Calculations on InSrBa<sub>2</sub> (P4mm) with r2SCAN meta-GGA yield an electrons per atom (filled shells, Ba 5p) of 6.0, a band centre from the Fermi level (filled shells, Ba 5p) of -14.64 eV, an electrons per atom (filled shells, In 5s) of 1.7, a band centre from the Fermi level (filled shells, In 5s) of -5.07 eV, an electrons per atom (filled shells, In 5p) of 3.0 and a band centre from the Fermi level (filled shells, In 5p) of -1.04 eV. With r²SCAN+rVV10, we obtain for SnHgAg<sub>2</sub>Te<sub>2</sub>S<sub>2</sub> (Fmm2) an electrons per atom (filled shells, Sn 5p) of 2.1, an electrons per atom (filled shells, Te 5s) of 1.8, a band centre from the Fermi level (filled shells, Te 5s) of -11.48 eV, an electrons per atom (filled shells, Te 5p) of 4.6, a band centre from the Fermi level (filled shells, Te 5p) of -2.76 eV and an electrons per atom (filled shells, S 3p) of 4.8. With r2SCAN meta-GGA, we obtain for P<sub>2</sub>Te<sub>3</sub>O<sub>11</sub> (P2<sub>1</sub>/c) an electrons per atom (filled shells, P 3p) of 1.1, a band centre from the valence band top (filled shells, P 3p) of -5.38 eV, an electrons per atom (filled shells, Te 5s) of 1.5, a band centre from the valence band top (filled shells, Te 5s) of -8.15 eV, an electrons per atom (filled shells, Te 5p) of 1.8 and a band centre from the valence band top (filled shells, Te 5p) of -5.04 eV. Calculations on AuTi<sub>4</sub>C<sub>2</sub>P (P-6m2) with r2SCAN meta-GGA yield an electrons per atom (filled shells, Ti 3d) of 2.8, a band centre from the Fermi level (filled shells, Ti 3d) of -2.54 eV, an electrons per atom (filled shells, Au 5d) of 9.6, a band centre from the Fermi level (filled shells, Au 5d) of -4.78 eV, an electrons per atom (filled shells, C 2p) of 3.4 and a band centre from the Fermi level (filled shells, C 2p) of -3.34 eV. Calculations on cubic double perovskite TaBiBa<sub>2</sub>O<sub>6</sub> with r2SCAN meta-GGA yield an electrons per atom (filled shells, Ba 5p) of 5.9, a band centre from the valence band top (filled shells, Ba 5p) of -12.57 eV, an electrons per atom (filled shells, Bi 6s) of 1.7, a band centre from the valence band top (filled shells, Bi 6s) of -8.31 eV, an electrons per atom (filled shells, Bi 6p) of 1.3 and a band centre from the valence band top (filled shells, Bi 6p) of -5.10 eV. Calculations on Ga<sub>3</sub>Cu<sub>2</sub>Ti<sub>2</sub> (Cmcm) with r2SCAN meta-GGA yield an electrons per atom (filled shells, Ga 4p) of 2.4 and a band centre from the Fermi level (filled shells, Ga 4p) of -3.44 eV. Calculations on MnBiS<sub>2</sub>Cl (Pnma) with r2SCAN meta-GGA yield an electrons per atom (filled shells, Bi 6s) of 1.9, a band centre from the valence band top (filled shells, Bi 6s) of -10.31 eV, an electrons per atom (filled shells, Bi 6p) of 2.2, an electrons per atom (filled shells, Mn 3d) of 5.3, a band centre from the valence band top (filled shells, Mn 3d) of -2.54 eV and an electrons per atom (filled shells, S 3p) of 4.8. Calculations on Ir<sub>2</sub>RuCr (P4/mmm) with r2SCAN meta-GGA yield an electrons per atom (filled shells, Cr 3d) of 5.0, a band centre from the Fermi level (filled shells, Cr 3d) of -2.30 eV, an electrons per atom (filled shells, Ru 4d) of 7.2, a band centre from the Fermi level (filled shells, Ru 4d) of -3.12 eV, an electrons per atom (filled shells, Ir 5d) of 7.8 and a band centre from the Fermi level (filled shells, Ir 5d) of -3.62 eV.